PBE run on ordered PbS0.5Se0.25Te0.25 (No. 160) finished: elastic constant C33 = 69.33 GPa, elastic constant C44 = 40.00 GPa, Poisson's ratio (Hill average) = 0.258, longitudinal speed of sound in a polycrystal = 3.294 km/s, transverse speed of sound in a polycrystal = 1.881 km/s, elastic Debye temperature = 200.8 K
MACE-MPA-0 (machine-learned potential) run on sillimanite (Al2SiO5), neutral oxygen-site vacancy (next to 1 Si), 32-atom cell, from the pure elements finished: defect formation energy = 6.79 eV